Rh on Ga's site in InGaZnO4 (P2/m) (with its cations ordered, net spin 2 μB at charge 0 and 1 μB at charge -1) was studied in DD-r²SCAN (remark: such values missed their lab check), where its vertical photoionization energy (electron release from charge -1) equals 1.71 eV and its vertical emission energy if radiative (hole capture at charge -1) equals 2.38 eV. HNO$_3$ adsorbate on the (101) surface of α-cristobalite SiO$_2$ with a single silanol coverage of 4.9 per nm² (0.61 intact molecules per nm²) was studied in ωB97M-V//r²SCAN+rVV10 (remark: the same calculation in r2SCAN+rVV10 missed its lab check), where its adsorption energy (negative if bound) equals -0.71 eV.